Simulation summary

compound; space group; case; functional; remark; result; lab value
Rh5Ge; C2/m; -; RPA@r2SCAN; doubtful: it includes the strain energy of another functional's geometry; E_form -0.1 eV atom⁻¹; -
Ti2Ag5; R-3m; -; MACE-MPA-0 (machine-learned potential); -; "modulus of rigidity (Hill average) 21.53 GPa; E_VRH 59.75 GPa; stiffness matrix element C11 128.7 GPa; stiffness matrix element C12 72.09 GPa; stiffness matrix element C13 61.81 GPa; stiffness matrix element C33 148.0 GPa"; -
Co3Al2Si; P4/mmm; AFM, alternating (100) planes; r²SCAN; -; calculated energy gap 0.0 eV; -
C2H5N11O2; P-1; at a pressure of 4.5 GPa; LDA; doubtful; harmonic mean of the directional hole effective masses 8.327 m₀; -
InAl2NAs2; P3m1; -; r²SCAN; -; atomic volume 20 Å3/atom; -
Y2Hg2In; P4/mbm; -4.5% biaxial (100) strain at constant perpendicular cell length; PBEsol; -; "average DOS within approximately ±0.2 eV of the Fermi level 0.611 states/eV per atom; E(ε) − E(0) 58.15 meV/atom; average in-plane stress (σ_xx + σ_yy)/2 (tensile > 0) -9.336 GPa"; -
Cr6Al2O; P-3m1; -; PBEsol; -; atomic volume 11 Å3/atom; -
NSe2; Im-3; -; r2SCAN+D3(BJ); -; atomic volume 23 Å3/atom; -
TiNbAu8Ag2; P4/mmm; -; PET-OMat-S (machine-learned potential); -; softest optical mode frequency at q = 0 (negative if unstable) 18.81 cm^-1; -
Ca2YS3; P-3m1; -; r²SCAN; -; calculated energy gap 0.0 eV; -
Li3N; Pm-3m; -; B1WC; -; calculated energy gap 1.8 eV; Li3N (P6/mmm): band gap 2.2 eV (300 K)
AgInSnTe4; I-4; -; r²SCAN; -; electron effective mass 0.12 m₀; -
Fe4Co3; I4/mmm; at a pressure of 16 GPa; PBEsol+DMFT; -; "largest paramagnetic-state d-shell local moment at long times 2.043 μB; max. instantaneous d moment 2.456 μB"; -
ordered Ga0.5Al0.5Se; P-6m2; -; HSE06+D3; -; "E_onset (α = 10 μm⁻¹) 3.567 eV; reflectivity at 589 nm 20.41 %; RI at 589 nm 2.648; k at 589 nm 0.000; RI at 193 nm 2.318; k at 193 nm 2.303"; -
MgRh2S4; Fd-3m; -; GW (G₀W₀@HSE06); -; calculated energy gap 2.1 eV; -
Mo4V; I4/m; -; PET-OMat-S (machine-learned potential); -; "modulus of rigidity (Hill average) 99.49 GPa; E_VRH 262.1 GPa; stiffness matrix element C11 382.6 GPa; stiffness matrix element C12 186.5 GPa; stiffness matrix element C13 148.1 GPa; stiffness matrix element C33 420.0 GPa"; -
Nb4MoSi3; I4/mcm; -; PBEsol; -; E_form -0.7 eV atom⁻¹; -
In4AlP4As; R3m; -; PET-OMAD-S+D3(BJ) (machine-learned potential); -; "modulus of rigidity (Hill average) 30.42 GPa; E_VRH 79.82 GPa; stiffness matrix element C11 117.7 GPa; stiffness matrix element C12 50.05 GPa; stiffness matrix element C13 43.19 GPa; stiffness matrix element C33 128.4 GPa"; -
Te2Se; R3m; (0001)-plane biaxial strain: -2.4%; GW (G₀W₀@r2SCAN); -; calculated energy gap 0.8 eV; -
C8H6O4S2W; P-1; at a pressure of 3 GPa; HSE06+D3; -; "longest O–X distance (X = first-shell neighbor) 1.147 Å; relative volume change -16.66 %"; -
ordered Ta0.5Nb1.5AsN; Cm; at a pressure of 3 GPa; r²SCAN; -; atomic volume 14 Å3/atom; -
Au3Cu; Pm-3m; +2% biaxial (110) strain at constant perpendicular cell length; EAM (force field); -; "E(ε) − E(0) 14.71 meV/atom; average in-plane stress (σ_xx + σ_yy)/2 (tensile > 0) 6.942 GPa"; -
LaAu4Sn3; P4/mmm; -; HSE06; without LO-TO splitting; ω_max(Γ) 198 cm^-1; -
CrRuIrGa; R3m; under uniaxial strain of +2% in the [1-100] direction; PBEsol+DMFT; -; "largest paramagnetic-state d-shell local moment at long times 2.495 μB; max. instantaneous d moment 2.910 μB"; -
Al6N3P2As; Pmm2; at a pressure of 16 GPa; r²SCAN; -; "a-axis length 3.027 Å; b 4.570 Å; c-axis lattice parameter 9.767 Å; D_calc 4.189 g/cm3; mean nearest-neighbour (NN) spacing 2.093 Å; smallest first-neighbour distance of aluminum 1.943 Å"; -
BaTl2MoWO8; R3m; -; BLYP; -; harmonic mean of the directional hole effective masses 1.311 m₀; -
Sr2CaNAs; P4/mmm; -; r²SCAN; -; harmonic mean of the directional hole effective masses 0.245 m₀; -
LiLa2RuO6; C2/m; -; PBEsol+DMFT; -; "largest paramagnetic-state d-shell local moment at long times 2.305 μB; max. instantaneous d moment 2.629 μB"; -
YIrAl; P-62m; -; PBEsol; -; atomic volume 19 Å3/atom; -
CoB; Pnma; +4.5% shear deformation between [100] and [010]; rSCAN; -; calculated energy gap 0.0 eV; unstrained CoB (Pnma): band gap 0 eV (a metal, no gap)
cubic pyrochlore Ca2Ta2O7; -; (001)-plane biaxial strain: +1%; PET-OMAD-S (machine-learned potential); -; "E(ε) − E(0) 2.287 meV/atom; average in-plane stress (σ_xx + σ_yy)/2 (tensile > 0) 2.829 GPa"; -
Co4CuSe8; F-43m; -; PBEsol; -; average DOS within approximately ±0.4 eV of the Fermi level 0.541 states/eV per atom; -